In2GaAlAs4 (P-42m) / DFT-PBE / lattice constant a: 5.948 angstrom / cell parameter along the c axis: 5.983 angstrom
tetragonal Cd₅S₂Se₂Te (I4̄m2) / DFT-PBEsol / m_e*: 0.06 m_e
monoclinic Co₂PtNiSi₄ (Pm), Al atom occupying a Si lattice site (site 1 of 4), x_Al = 6.25% / DFT-PBEsol / average DOS within approximately ±0.4 eV of the Fermi level: 0.303 states/eV per atom
trigonal AlBN₂(112̄0) slab (P3m1), 7.2-Å-thick slab / HSE06@PBE / EA: 2.18 eV
orthorhombic Cd₂SSe(100) slab (Pmn2₁), 6.3-Å-thick slab / DFT (LDA) / EA: 4.32 eV
beta-TiCl₃, neutral Ti vacancy, 24-site supercell / PBE+D3(BJ) (remark: doubtful) / total magnetization of the cell: 0.000 μ_B
rhombohedral MgZnSi₂O₆ (R3) / PW91 (remark: doubtful: it includes the strain energy of another functional's geometry) / enthalpy of formation: -2.43 eV atom⁻¹
orthorhombic BaSrOI₂ (Ima2) / MACE-MPA-0 (machine-learned potential) / G_H: 9.11 GPa / isotropic Young's modulus in the Voigt–Reuss–Hill (VRH) scheme: 24.46 GPa / Γ-point frequency of the computational cell's topmost phonon branch: 406.0 1/cm / energy relative to the composition-weighted average of Sr₂OI₂ and Ba₂OI₂ in their Ibam forms: 7.832 meV/atom / Poisson's ratio (Hill): 0.343 / longitudinal wave velocity of the polycrystalline aggregate: 2.855 km/s
rhombohedral TiRuO₃ (R3c) / DFT-PBE / lattice constant a: 4.873 angstrom / cell parameter along the c axis: 15.16 angstrom / ρ_calc: 6.294 g/cm³ / average nearest-neighbor distance ⟨d_NN⟩: 1.981 angstrom / mean Ru–neighbor distance (6 nearest neighbors): 2.074 angstrom
In₂AsBi, 2D slab / r2SCAN+rVV10 (remark: doubtful) / vacuum work function: 4.32 eV
monoclinic TaPt₃S₂Se₆ (Pm), P atom occupying a S lattice site (next to 2 Pt and 1 Ta), site fraction 1/6 / PET-OMat-S (machine-learned potential) (remark: doubtful: it includes the strain energy of another functional's geometry) / substitution energy E_sub: 0.84 eV
rhombohedral HgZnSeTe(112̄0) slab (R3m), 4.3-Å-thick slab / DFT (LDA) (remark: doubtful: it includes the strain energy of another functional's geometry) / surface energy σ: 0.30 J/m2